First-principles data

MACE-MPA-0 (machine-learned potential) gives K₃TaNb₂O₉ [Cm, No. 8] a lowest optical phonon at the zone centre (negative if imaginary) of 72.19 cm⁻¹. HSE06@PBE predicts that Al₃AsSb₂ [P4̄m2, No. 115] (uniaxial [001] strain of +1.5%) has a calculated smallest direct gap of 1.353 eV.